Computed values

When a neutral missing Cd atom in CdAs$_2$ (cadmium diarsenide) (Pna2$_1$, No. 33) (24-atom cell, Cd-rich) is calculated with HSE06 (remark: doubtful: it includes the strain energy of another functional's geometry), the defect formation enthalpy ΔH$_f$ is 2.86 eV. When a neutral Cr antisite on the Al site in CrAl intermetallic (Fd$\bar{3}$m, No. 227) (32-atom cell) is calculated with PBEsol (remark: doubtful), the total spin magnetic moment of the cell is 3 Bohr magnetons and the largest local magnetic moment (spin contribution) is 1.904 Bohr magnetons.